Q: What does r2SCAN on r2SCAN+rVV10 geometries give for a surface Hf atom (bonded to 6 O, and to Cl of the adsorbate; 4.0 Å below the adsorbate-free surface's top heavy atom) beside intact adsorbed Cl2 on amorphous HfO2 with a surface fluorine density of 6.7 nm⁻² (coverage 0.84 × 10¹⁴ cm⁻²) (remark: one small patch, and a learned potential made the glass; the surface is metastable, as it has a lower form)?
A: The Hf Bader charge (ground state) is 2.58 e and the QTAIM charge of Hf in the presence of the core hole, including the hole's charge is 2.73 e.